First-principles data

GGA-PBE gives a gallium dopant on a germanium site (site 4 of 5) in Ge5Si3 (space group #156) (1/45 substitution) (remark: doubtful) a substitution energy of 0.10 eV.
r²SCAN predicts that the BLaNNi(001) surface (space group #129) (film 14.9 angstroms in thickness) has a DOS near EF (about ±0.2 eV) of 0.528 states/eV per atom.
GGA-PBE gives the (100) surface of Y2BiO2 (space group I4/mmm) (9.7 Å film) a work function φ of 2.93 eV.
GGA-PBE predicts that Al2In4N8ScY (space group #42) has a formation energy from the elements of -0.43 eV atom⁻¹.
RPBE gives a (0001)-oriented film of Co (thickness ~8 Å, Cu replacing the outermost Co atoms) a DOS near EF (about ±0.2 eV) of 0.505 states/eV per atom, a near-EF spin polarization of -32.83 % and a max. atomic spin moment ms of 1.567 Bohr magnetons.
GGA-PBE predicts that a (110) slab of Ir-Co compound IrCo3 (space group #36) (film 4.4 angstroms in thickness) has a surface energy of 2.64 J/m².
GFN1-xTB (tight binding) predicts that wurtzite AlAs has a highest zone-center phonon frequency of the computed cell of 343.3 cm-1.
GGA-PBEsol predicts that the BiCuOTe(100) surface (space group #129) (film 6.0 angstroms in thickness) has a surface energy of 0.48 J/m².